{"formula": "Pa₃Pt₂P₃", "sg": "R3m", "xc": "r2SCAN", "computed band gap [eV]": 0.1}
{"formula": "RhAsS", "sg": "Pmn2₁", "xc": "HSE06", "computed band gap [eV]": 0.8, "measured": "RhAsS (phase not stated): band gap = 1.2 eV"}
{"formula": "Rb2Pd3Se4", "sg": "Fmmm", "xc": "HSE06", "computed band gap [eV]": 1.6}
{"formula": "HgAl₂S₄", "sg": "I4̄", "xc": "HSE06", "computed band gap [eV]": 3.1}
{"formula": "ZnAl₂GeN₄", "sg": "Cmc2₁", "xc": "r²SCAN+rVV10", "computed band gap [eV]": 3.2}
{"formula": "V2BC", "sg": "Cmcm", "xc": "r2SCAN", "computed band gap [eV]": 0.0}
{"formula": "Ga2AsSeBr", "sg": "Cmc21", "xc": "HSE06", "computed band gap [eV]": 2.1}
{"formula": "LiPdF2", "sg": "R-3m", "xc": "r2SCAN", "computed band gap [eV]": 0.0}
{"formula": "Mg6SbPN2", "sg": "P4/mmm", "xc": "HSE06", "computed band gap [eV]": 1.9}
{"formula": "Li₂InGe", "sg": "Fm3̄m", "xc": "r2SCAN", "computed band gap [eV]": 0.0}
{"formula": "Cs2K2TiO4", "sg": "I-42m", "xc": "HSE06", "computed band gap [eV]": 4.3}
{"formula": "MgSb₂Te₃I₂", "sg": "P3̄m1", "xc": "HSE06", "computed band gap [eV]": 1.1}